First-principles data

a (010)-oriented M'-YTaO4 surface (10.8 Å thick film) was studied in PBE (remark: doubtful: it includes the strain energy of another functional's geometry), where its specific surface energy equals 0.6 J m-2.
Within r2SCAN, the (001) surface of CaMoO4 (space group I41/a) (5.5 Å film) is found to have a specific surface energy of 0.5 J m-2.
a (110)-oriented body-centered cubic Au surface (11.5 Å thick film) was studied in WC (remark: doubtful: it includes the strain energy of another functional's geometry), where its specific surface energy equals 1.0 J m-2. When Au (Fm-3m) is measured, the mean surface energy is 1.39 J/m² (polycrystal).
Within PBE, a (100)-oriented anatase TiO2 surface (3.8 Å thick film) is found to have a specific surface energy of 0.4 J m-2. As measured, TiO2 (anatase, I41/amd) has a mean surface energy of 0.74 J/m² (anhydrous surface).
Within PET-OMAD-S (machine-learned potential), a (11-20)-oriented ordered AlAs0.8Sb0.2 surface (space group R3m) (8.2 Å thick film) is found to have a specific surface energy of 0.7 J m-2.
a (100)-oriented orthorhombic Ag3Sn surface (9.5 Å thick film) was studied in LDA (remark: doubtful: it includes the strain energy of another functional's geometry), where its specific surface energy equals 0.9 J m-2.
a (100)-oriented Sr4As2O surface (space group I4/mmm) (4.9 Å thick film) was studied in PBE+D4 (remark: doubtful: it includes the strain energy of another functional's geometry), where its specific surface energy equals 0.6 J m-2.
a (100)-oriented Mo3B2 surface (space group P4/mbm) (9.0 Å thick film) was studied in LDA (remark: doubtful: it includes the strain energy of another functional's geometry), where its specific surface energy equals 3.7 J m-2.
Within TPSS, the (11-20) surface of anti-CdCl2-type Cs2O (space group R-3m) (6.2 Å film) (remark: doubtful: it includes the strain energy of another functional's geometry) is found to have a specific surface energy of 0.2 J m-2.
Within PBEsol, a (11-20)-oriented alpha-Ti surface (space group P63/mmc) (5.8 Å thick film) is found to have a specific surface energy of 2.1 J m-2. In the lab, Ti (P63/mmc) shows a mean surface energy of 1.7 J/m².
a (11-20)-oriented WC-type NbN surface (8.9 Å thick film) was studied in PBE, where its specific surface energy equals 2.9 J m-2.
Within PET-OMat-S (machine-learned potential), the (001) surface of Co2C (space group Pnnm) (4.2 Å film) is found to have a specific surface energy of 2.5 J m-2.
Within PBE, a (100)-oriented AlGa2PAs2 surface (space group Imm2) (6.0 Å thick film) is found to have a specific surface energy of 0.7 J m-2.
a (100)-oriented ZrTa4C5 surface (space group C2/m) (18.3 Å thick film) was studied in PBEsol, where its specific surface energy equals 3.9 J m-2.
a (110)-oriented NaIn surface (space group Pm-3m) (13.4 Å thick film) was studied in LDA (remark: doubtful: it includes the strain energy of another functional's geometry), where its specific surface energy equals 0.5 J m-2.
a (010)-oriented HfMoP2 surface (space group Imm2) (6.8 Å thick film) was studied in WC (remark: doubtful: it includes the strain energy of another functional's geometry), where its specific surface energy equals 2.3 J m-2.
Within PET-OMat-S (machine-learned potential), the (100) surface of PdNiInSb (space group Pmn21) (5.5 Å film) is found to have a specific surface energy of 0.9 J m-2.
Within EAM (force field), a (010)-oriented Ta3Mo2 surface (space group Fmmm) (6.9 Å thick film) is found to have a specific surface energy of 2.1 J m-2.
Within PBEsol, a (11-20)-oriented CoNiSi4 surface (space group R-3m) (5.7 Å thick film) (remark: doubtful: it includes the strain energy of another functional's geometry) is found to have a specific surface energy of 1.9 J m-2.
Within PBE, a (11-20)-oriented SrGaAl2Si surface (space group P-3m1) (8.4 Å thick film) is found to have a specific surface energy of 0.8 J m-2.
Within SevenNet-0 (machine-learned potential), the (11-20) surface of L11 PtAg (space group R-3m) (5.6 Å film) is found to have a specific surface energy of 1.5 J m-2.
Within PET-OMat-S (machine-learned potential), a (111)-oriented β-PbF2 surface (6.8 Å thick film) is found to have a specific surface energy of 0.2 J m-2.
Within LDA, a (100)-oriented surface of white tin (Sn) (8.9 Å thick film) (remark: doubtful: it includes the strain energy of another functional's geometry) is found to have a specific surface energy of 0.5 J m-2. Experimentally, Sn (I41/amd) has a mean surface energy of 0.68 J/m² (at the melting point).
a (010)-oriented ordered NiGe0.5Si0.5 surface (space group Pmc21) (11.5 Å thick film) was studied in PET-OMat-S (machine-learned potential), where its specific surface energy equals 1.8 J m-2.
a (100)-oriented Sr2TiSnO6 surface (space group I4/m) (8.5 Å thick film) was studied in PBE, where its specific surface energy equals 1.0 J m-2.
Within MACE-MPA-0 (machine-learned potential), the (100) surface of Mg3Zn2O5 (space group C2/m) (8.6 Å film) is found to have a specific surface energy of 2.1 J m-2.
a (11-20)-oriented Cd2ZnTe3 surface (space group P3m1) (6.9 Å thick film) was studied in rev-vdW-DF2 (remark: doubtful: it includes the strain energy of another functional's geometry), where its specific surface energy equals 0.3 J m-2.
a (11-20)-oriented NaBeAs surface (space group P63/mmc) (7.6 Å thick film) was studied in BLYP, where its specific surface energy equals 0.6 J m-2.
a (110)-oriented FeNi2 surface (space group I4/mmm) (5.3 Å thick film) was studied in PBE, where its specific surface energy equals 2.3 J m-2.
Within PBEsol, a (100)-oriented GaAl2As3 surface (space group I-4m2) (4.0 Å thick film) is found to have a specific surface energy of 0.6 J m-2.
Within vdW-DF-cx, a (010)-oriented Fe5CoNi2 surface (space group Cmm2) (3.8 Å thick film) (remark: doubtful: it includes the strain energy of another functional's geometry) is found to have a specific surface energy of 3.0 J m-2.
a (110)-oriented GaP surface (5.8 Å thick film) was studied in PET-MAD-S 1.6 (machine-learned potential), where its specific surface energy equals 0.9 J m-2. Experimentally, it has a surface energy of 1.9 J/m² (zinc-blende, (110) face).